{"compound": "La2CuZn4Ga3", "space_group": "C222, orthorhombic", "system": "In incorporated on the Zn sublattice (In_Zn) (site 3 of 3), site fraction 1/12", "method": "HSE03", "N(E) within ~0.4 eV of E_F [states/eV per atom]": 0.364}
{"compound": "dicobalt boride", "space_group": "I4/mcm, tetragonal", "system": "P incorporated on the B sublattice (P_B), site fraction 1/8", "method": "r2SCAN+rVV10", "N(E) within ~0.4 eV of E_F [states/eV per atom]": 0.704, "degree of spin polarisation around E_F [%]": -64.96, "total spin moment m_s of the cell [μ_B]": 20.41, "maximum local spin moment [μ_B]": 1.459}
{"compound": "TiAu2", "space_group": "I4/mmm, tetragonal", "system": "Bi incorporated on the Au sublattice (Bi_Au), site fraction 1/18", "method": "DFT-PBEsol", "N(E) within ~0.4 eV of E_F [states/eV per atom]": 0.789, "degree of spin polarisation around E_F [%]": 15.63, "total spin moment m_s of the cell [μ_B]": 3.953, "maximum local spin moment [μ_B]": 0.638}
{"compound": "Au6Si", "space_group": "P4/mmm, tetragonal", "system": "Pt incorporated on the Au sublattice (Pt_Au) (site 2 of 3), site fraction 1/24", "method": "AM05", "N(E) within ~0.4 eV of E_F [states/eV per atom]": 0.351}